With PET-OMAD-S (machine-learned potential), we obtain for CsRbHgTe in P4/nmm, #129 an energy relative to the F-43m order of -9.269 meV/atom.
With r2SCAN+SOC, we obtain for MgHfPtZn in P4/nmm (remark: doubtful: it includes the strain energy of another functional's geometry) an energy relative to the F-43m order of 45.24 meV/atom.
With SG4, we obtain for MgScRhPt in P4/nmm, #129 (remark: doubtful) an energy relative to the F-43m order of -13.32 meV/atom.
Calculations on SnSiO4 in R3m, #160 with PBEsol+D3(BJ) (remark: doubtful: it includes the strain energy of another functional's geometry) yield an energy relative to the F-43m order of -72.94 meV/atom.
With PET-MAD-S 1.6 (machine-learned potential), we obtain for TaTcIrAl in P42/mmc an energy relative to the F-43m order of 37.35 meV/atom.